Computed values

## schafarzikite-type zinc antimonite
r²SCAN shifted to the HSE06 gap results
ordinary refractive index at 589 nm: 2.16
refractive index for 589 nm light polarised parallel to the c-axis: 2.22